First-principles data

rev-vdW-DF2 run on La-In compound LaIn3, (111) slab, thickness ~8 Å, Pb replacing the outermost In atoms finished: density of states within about 0.2 eV of the Fermi energy = 0.463 states/eV per atom
AM05 run on B2SbAs [P-4m2] finished: bulk modulus B = 119 GPa
DFT-PBE run on 2H-tungsten diselenide, As at the Se position, 1 in every 16 substituted (remark: doubtful: it includes the strain energy of another functional's geometry) finished: substitution energy E_sub = 1.51 eV
DFT-PBEsol run on In3Al2GaN6 [P31m] finished: orientationally averaged effective hole mass (harmonic average) = 0.339 m_0, Hill-averaged shear modulus GH = 73.89 GPa, VRH Young's modulus = 192.0 GPa, maximum phonon frequency at Γ (simulation cell) = 698.2 cm-1, InGaN2–InAlN2 mixing energy (P3m1 endmembers as reference) = -0.794 meV per atom
DFT-PBEsol run on TiNbGe2 [Cmmm], (010) surface, 7.0 Å film finished: mean nearest-neighbour (NN) spacing = 2.607 Å, film thickness (nucleus to nucleus) = 4.721 Å, separation of the closest pair of atoms = 2.594 Å
MS2 run on ordered PbSn2S1.5Se1.5 [Pm] finished: theoretical occupied-unoccupied gap = 0.036 eV
DFT-HSE06 run on BiSbSeTe2 [P2/m], two-dimensional structure, thickness of 2 layers finished: electron affinity (EA) = 4.39 eV
DFT-r2SCAN run on hcp aluminum [P6_3/mmc], neutral N at an interstitial site, 36-atom cell, chemical potentials of the pure elements (remark: doubtful: it includes the strain energy of another functional's geometry) finished: formation enthalpy = -1.21 eV